slab model of the tetragonal Hf0.5Zr0.5O2 (110) surface (P42/nmc, free-standing, 3 cation layers), pristine surface, alternating planes of hafnium and zirconium, indexed using lattice parameters 3.6, 3.6 and 5.2 Å by r²SCAN+rVV10 (remark: not checked against measurements; the film left that phase as it relaxed, and what it became depends on the search) => surface excess energy per unit area relative to the parent crystal, averaged over both sides 1.652 J/m2, relative energy ΔE referenced to monoclinic P21/c bulk 996.2 meV per cation, unsigned vacuum potential jump ΔV_vac between opposite faces 0.01 eV
the aqueous conversion of [PbF(H2O)3]⁺ (distorted seesaw, singlet) to [PbF(H2O)5]⁺ (pentagonal pyramidal, singlet), balanced by liquid water by LC-ωPBE-D3(BJ)/SMD//B3LYP-D4 with no outer waters (remark: not checked against measurements) => standard ΔG at 25 °C 23.4 kJ/mol
aluminium (Fm-3m), brittle cleavage along a (111) sheet of Rh solutes occupying Al lattice sites, 1 Rh per 4 primitive in-plane unit cells (planar density 3.63 × 10¹⁴ cm⁻²), electrically neutral cell, fracture plane between layers initially 2.30 Å apart by r2SCAN => energy per unit area to pull the two half-crystals rigidly apart by 2.2 Å 1.889 J/m2, rigid separation energy in the large-separation limit 2.105 J/m2
Si3Ge:Ga (P-4m2, [Ga] = 3.8×10²⁰ cm⁻³, 3.12% of Ge sites), chemically ordered alloy, periodic neutral impurities, r2SCAN lattice of the undoped host, spin-orbit coupling neglected by r2SCAN (remark: the same calculation in HSE06 missed its lab check) => optical effective mass along c of the undoped host in the rigid-band approximation at the same hole concentration 0.322 m0, rigid-band in-plane (⊥ c) optical effective mass of the undoped host at the same hole density 0.325 m0